Crystal, Case, Method, Remark, Result
wurtzite AlN with Gd on 33.3% of the cation sites, "(0001) film at -3% biaxial strain, one quasi-random Al32Gd16N48 cell", GGA-PBEsol, the same calculation in r2SCAN+rVV10 missed its lab check, "ε_∞,⊥ 6.02; ε_zz^∞ (z ∥ c) 6.05"
V + Re system (two neutral atoms in free space), "lowest electronic state found, classical scattering by the repulsive part of the potential, by centre-of-mass energy", scalar-relativistic ωB97M-V, not checked against measurements, transport cross section at 100 eV 3.83 Å²; transport cross section at 300 eV 2.57 Å²; transport cross section at 1000 eV 1.51 Å²; transport cross section at 3000 eV 0.821 Å²
dissociative attachment process e + CH3CF3 → H + CF3CH2⁻ in the gas phase, "parent molecule: 1,1,1-trifluoroethane", PBE0-D3(BJ)//ωB97X-D3(BJ), not checked against measurements, thermochemical threshold E_th(0 K) 3.03 eV
substitutional nitrogen impurity (N_O) in amorphous In-Ga-Zn-O of composition In:Ga:Zn = 1:4:1, "at an O site originally bonded to Ga at 1.82 Å, Ga at 1.83 Å, Zn at 2.02 Å, Fermi level at the conduction band minimum, against ½N2 and ½O2", HSE, "a learned potential made the glass; not checked against measurements, and a related check on crystals missed; a single hole may be bound too weakly; one site in one model", "E_form, charge state 0 4.33 eV"
reduced-density amorphous InGaZnO4 (ρ = 4.75 g cm⁻³), "O atom (bonded to 1 In, 1 Ga and 1 Zn; 3.79 Å from the defect) at an O vacancy (charge 0; the missing O was bonded to 2 In, 1 Ga and 1 Zn; nearest metals Ga at 2.0 Å, Zn at 2.5 Å, In at 2.6 Å, In at 2.9 Å and Zn at 3.3 Å)", HSE06 on r²SCAN geometries, such values missed their lab check; a learned potential made the glass, nuclear quadrupole coupling constant C_Q of ¹⁷O 5.60 MHz
SiMe3(NEt2) adsorbed on amorphous Si3N4 with 4.3 NH2 and 4.3 NH per nm², "coverage 0.86 per nm², intact", r²SCAN+rVV10, "one small patch, and a learned potential made the glass; the surface is metastable, as it has a lower form", net Bader charge of the adsorbate 0.00 e; vacuum-level change caused by the adsorbate -0.09 eV
"thermal ALD of Al3Ta on Al-terminated Al3Ta(110) using TaBr5, Al(CH3)2Cl and H2 in sequence", "doses: 10 Pa for 2 s then 100 Pa for 10 s then 100 Pa for 10 s, with 5 s purges", a mean-field microkinetic model on optB88-vdW//rev-vdW-DF2 (worse than guessing on published processes), "this model missed its lab check; saturation is unsure, as dense layers rebuild the surface; no growth of Al3Ta; that may be false, as this functional puts deposition too far uphill; not yet steady", net Al GPC at 100 °C 0.00 atoms/nm²; net Ta GPC at 100 °C 0.00 atoms/nm²
CH3Cl* on Si-terminated IrSi(011) (setting with b < a < c), -, optB88-vdW//rev-vdW-DF2, the same calculation in rev-vdW-DF2 missed its lab check on binding energies, Gibbs adsorption energy within the harmonic approximation at 200 °C and 10 Pa 0.58 eV; Gibbs adsorption energy within the harmonic approximation at 300 °C and 10 Pa 0.79 eV; Gibbs adsorption energy within the harmonic approximation at 400 °C and 10 Pa 0.99 eV
individual Ru atom on the (0001) surface of Hf, -, GGA-PBEsol, the same calculation in r2SCAN+rVV10 missed its lab check on barriers, activation energy for adatom hopping along the easiest direction 0.381 eV
"free-standing HfO2 slab (parent phase: monoclinic P21/c, orientation: (011), cation layers: 8)", "at +3% biaxial strain, bare", HSE06 on r²SCAN+rVV10 geometries, this method missed its lab check; the k-mesh can miss a band edge, ionisation energy from the bulk band edge (mean of both faces) 6.92 eV
"amorphous mixed oxide of indium, gallium and zinc in the atomic proportions 2:1:2", "Zn atom (neighbours O at 1.92, 1.94, 1.99 and 2.10 Å; nearest metal In at 3.04 Å; 2.48 Å from the defect) at interstitial H (charge +1; as a hydroxyl; nearest metals Zn at 2.5 Å, Zn at 2.6 Å, In at 2.8 Å, Zn at 2.9 Å and Zn at 3.0 Å)", LAK ΔSCF on r²SCAN geometries, "not checked against measurements; a learned potential made the glass; without the cell's charged background, about 0.2 eV higher per unit of positive charge", Zn 2p BE shift vs. mean Zn BE of the defect-free film 0.22 eV
ClF3 on Ru(0001) bearing a (2×2) quarter layer of O at hcp sites, "coverage 0.99 per nm², intact", r²SCAN+rVV10, "partly dissociated, with a bond stretched by over 18%; at best metastable, as a reacted form is lower in r2SCAN+rVV10", surface deformation energy 0.12 eV; ΔE_def of the adsorbate 1.05 eV; interaction energy of the deformed adsorbate and surface -2.33 eV; E_c^nl contribution to E_ads -0.28 eV; change in zero-point energy upon adsorption -0.02 eV; highest harmonic wavenumber of the adsorbate 613 cm⁻¹